[r2SCAN+rVV10] RuCu2KBr8 (space group P-1): valence-band separation Ev1 − Ev2 within the VBM spin channel = 0.26 eV
[HSE] MnCdAc2O6 (space group C2/m): calculated smallest direct gap = 3.45 eV, calculated Eg^SOC = 3.26 eV
[r2SCAN + spin-orbit coupling] RbClO2 (space group Cmcm): r2SCAN gap with SOC = 2.87 eV
[r2SCAN+rVV10] MgCaRb2Br6 (space group Fm-3m): Rb 4p orbital occupancy per atom = 6.0, VBM-referenced center of mass of the occupied Rb 4p partial DOS = -9.45 eV, Br 4p orbital occupancy per atom = 5.8, VBM-referenced center of mass of the occupied Br 4p partial DOS = -1.33 eV